First-principles data

Q: What does DFT (LDA) give for cubic K₅Ba₃Bi₄Hf₄O₂₄ [P4̄3m]?
A: The theoretical density is 7.56 g/cm3, the formation energy with respect to competing phases is 8 meV atom⁻¹ and the DOS(EF) is 0.36 per eV per atom.

Task: estimate the DFT-r2SCAN result for triclinic Cs₂TeBr₂F₄ [P1̄].
Answer: theoretical density 4.02 g/cm3, formation energy with respect to competing phases 32 meV atom⁻¹ and crystal binding energy relative to isolated atoms 3.28 eV per atom

Q: What does r2SCAN+U give for monoclinic CaFe₅O₉ [P2₁/c]?
A: The ΔEf is -1.82 eV per atom.

Q: What does DFT-r2SCAN give for Zr3Fe4Al12 [P63/mmc]?
A: The calculated energy band gap is 0.00 eV.

Task: estimate the r2SCAN+rVV10 result for a (1 1 1)-oriented surface of tetragonal Th₅Ag₂Sb [I4/mcm].
Answer: surface energy per unit area 1.38 J m⁻²

Task: estimate the r2SCAN+rVV10 result for the (101) surface of TlAgZnGeS4 [I-4].
Answer: surface energy per unit area 0.35 J m⁻²

Q: What does G0W0 from r2SCAN give for rhombohedral CdNiF₆ [R3̄] (start: r²SCAN)?
A: The G0W0-corrected r2SCAN minimum direct band gap is 4.34 eV and the offset of the smallest direct gap above the band gap in G0W0 starting from r2SCAN is 0.00 eV.

Q: What does DFT-r2SCAN give for rhombohedral Ag₃Mo₂O₈ [R3̄m] (remark: the magnetic order is undecided)?
A: The largest atom-resolved magnetic moment is 0.17 Bohr magnetons, the net magnetization is 0.06 T, the absolute spin polarisation at the Fermi level is 65 % and the energy gain of the FM state over the most stable alternative spin configuration is 1 meV per magnetic atom.

Task: estimate the r2SCAN+rVV10 result for monoclinic Sr₂BiI [C2/c].
Answer: bulk modulus B0 26 GPa

Task: estimate the DD-r2SCANH with spin-orbit coupling result for monoclinic HgCdBe₃Se₅ [P2₁].
Answer: bandgap difference (lowest direct − fundamental, DD-r2SCANH) 0.00 eV

Q: What does r2SCAN+D4 give for Bi7Cu8P16TeSe48 [C2]?
A: The cell volume per atom is 25.2 A^3/atom.

Task: estimate the DFT-r2SCAN result for tetragonal BaSc₂₄S₂₅ [I4/m].
Answer: magnetic moment 0.00 μB/atom